Computed values

With r²SCAN+rVV10, we obtain for K3BiNp2Se6 (potassium bismuth neptunium selenide) in C2/m, #12 a Bader volume averaged over K sites of 21.5 Å³, a Bader volume averaged over Bi sites of 24.1 Å³, a Bader volume averaged over Np sites of 22.5 Å³ and a Bader volume averaged over Se sites of 38.3 Å³.